Crystal	Space group	Case	Functional	Calculated minimum direct energy gap [eV]
SnPb₃O₄	I4mm, no. 107	free-standing 2D crystal, 1L nanosheet	HSE06@PBE	3.336